Simulation summary

amorphous InGaZnO4, In atom (with a share of the trapped electrons; neighbours O at 2.17, 2.21, 2.25 and 2.27 Å; nearest metal Ga at 2.74 Å; 1.7 Å from the defect) at an O vacancy (charge 0; the missing O was bonded to 1 In, 1 Ga and 2 Zn; nearest metals In at 1.7 Å, Ga at 1.7 Å, Zn at 2.4 Å, Zn at 2.8 Å and In at 3.6 Å)
functional: r2SCAN ΔSCF
remark: not checked against measurements; a learned potential made the glass
In 3d XPS binding energy shift vs. the mean over In atoms in the defect-free film: -0.10 eV

c-In2O3, sulfur substituting for oxygen, charge +2, atom: In with 5 O at 2.07 to 2.66 Å and 1 S at 2.37 Å, 2.4 Å from the defect
functional: HSE06 ΔSCF on r2SCAN geometries
remark: such values missed their lab check, which had only other elements
indium 3d core-electron binding energy minus its value at the same site in the defect-free lattice: 1.05 eV
In 3d XPS chemical shift vs. the mean of all indium sites in the defect-free crystal: 1.07 eV

a-InGaZnO (In:Ga:Zn = 4:2:3), In atom (neighbours O at 2.12, 2.14, 2.19, 2.20, 2.23 and 2.25 Å; nearest metal Zn at 3.17 Å), defect-free, quenched sample 1
functional: LAK ΔSCF on r2SCAN geometries
remark: not checked against measurements; a learned potential made the glass
In 3d XPS binding energy shift vs. the mean over In atoms in the defect-free film: -0.50 eV

amorphous In-Zn-O with In:Zn = 1:1, In atom (neighbours O at 2.07, 2.10, 2.13, 2.18 and 2.29 Å; nearest metal In at 3.13 Å; 2.34 Å from the defect) at an O vacancy (charge +2; the missing O was bonded to 4 In; nearest metals In at 1.8 Å, In at 2.3 Å, In at 2.7 Å, In at 2.7 Å and In at 3.4 Å)
functional: LAK ΔSCF on r2SCAN geometries
remark: not checked against measurements; a learned potential made the glass; the structure isn't a minimum in HSE06; includes a lasting rearrangement of the glass; without the cell's charged background, about 0.2 eV higher per unit of positive charge
In 3d XPS binding energy shift vs. the mean over In atoms in the defect-free film: -0.03 eV

amorphous In-Ga-Zn oxide (In:Ga:Zn = 10:1:1), In atom (with a share of the trapped electrons; neighbours O at 2.11, 2.15, 2.16 and 2.16 Å; nearest metal In at 3.05 Å; 1.97 Å from the defect) at an O vacancy (charge 0; the missing O was bonded to 4 In; nearest metals In at 2.0 Å, In at 2.0 Å, In at 2.5 Å, In at 3.0 Å and Zn at 3.4 Å)
functional: HSE06 ΔSCF on r2SCAN geometries
remark: not checked against measurements; a learned potential made the glass; it may ionize in a larger cell
In 3d XPS binding energy shift vs. the mean over In atoms in the defect-free film: -0.63 eV